At the r2SCAN level, IrMnRuTi (F-43m) shows an imaginary dielectric function ε_2 (interband only) at 0.5 eV of 54, an imaginary dielectric function ε_2 (interband only) at 0.75 eV of 14, an imaginary dielectric function ε_2 (interband only) at 1 eV of 24, an imaginary dielectric function ε_2 (interband only) at 1.25 eV of 37, an imaginary dielectric function ε_2 (interband only) at 1.5 eV of 33 and an imaginary dielectric function ε_2 (interband only) at 2 eV of 30.
According to r2SCAN, Au2RhY (I4/mmm) has an imaginary dielectric function ε_2 (interband only) at 3 eV of 15 and an imaginary dielectric function ε_2 (interband only) at 5 eV of 8.6.
At the r2SCAN level, MnNi9V2 (P4/mmm) shows an imaginary dielectric function ε_2 (interband only) at 0.5 eV of 57, an imaginary dielectric function ε_2 (interband only) at 0.75 eV of 65, an imaginary dielectric function ε_2 (interband only) at 1 eV of 67, an imaginary dielectric function ε_2 (interband only) at 1.25 eV of 61, an imaginary dielectric function ε_2 (interband only) at 1.5 eV of 53 and an imaginary dielectric function ε_2 (interband only) at 2 eV of 46.
According to r2SCAN, filled skutterudite Fe4NdP12 has an imaginary dielectric function ε_2 (interband only) at 0.5 eV of 16, an imaginary dielectric function ε_2 (interband only) at 0.75 eV of 4.9, an imaginary dielectric function ε_2 (interband only) at 1 eV of 3.7, an imaginary dielectric function ε_2 (interband only) at 1.25 eV of 1.6, an imaginary dielectric function ε_2 (interband only) at 1.5 eV of 2.9 and an imaginary dielectric function ε_2 (interband only) at 2 eV of 14.
According to r2SCAN, Ho2InPd2 (P4/mbm) has an imaginary dielectric function ε_2 (interband only) at 0.5 eV of 76, an imaginary dielectric function ε_2 (interband only) at 0.75 eV of 67, an imaginary dielectric function ε_2 (interband only) at 1 eV of 38, an imaginary dielectric function ε_2 (interband only) at 1.25 eV of 23, an imaginary dielectric function ε_2 (interband only) at 1.5 eV of 18 and an imaginary dielectric function ε_2 (interband only) at 2 eV of 14.
At the r2SCAN level, AlCu5Ga2 (I4/mmm) shows an imaginary dielectric function ε_2 (interband only) at 0.5 eV of 21, an imaginary dielectric function ε_2 (interband only) at 0.75 eV of 11, an imaginary dielectric function ε_2 (interband only) at 1 eV of 28, an imaginary dielectric function ε_2 (interband only) at 1.25 eV of 25, an imaginary dielectric function ε_2 (interband only) at 1.5 eV of 21 and an imaginary dielectric function ε_2 (interband only) at 2 eV of 18.
At the r2SCAN level, Ag2HfZr3 (P4mm) shows an imaginary dielectric function ε_2 (interband only) at 3 eV of 15 and an imaginary dielectric function ε_2 (interband only) at 5 eV of 7.0.
According to r2SCAN, La2PdSi3Zn4 (P-4m2) has an imaginary dielectric function ε_2 (interband only) at 3 eV of 16 and an imaginary dielectric function ε_2 (interband only) at 5 eV of 8.6.